We ran r2SCAN on ZrAs<sub>2</sub> in Pnma, no. 62 and found that its ρ is 6.95 g/cm3, its energy above the lowest-energy combination of other phases is -71 meV per atom, its E<sub>coh</sub> is 4.77 eV per atom and its N(E<sub>F</sub>) is 0.12 per eV per atom. We ran r2SCAN on FeMn<sub>3</sub> in Immm, no. 71 and found that its ρ is 7.28 g/cm3, its energy above the lowest-energy combination of other phases is 47 meV per atom, its E<sub>coh</sub> is 3.54 eV per atom and its N(E<sub>F</sub>) is 0.75 per eV per atom.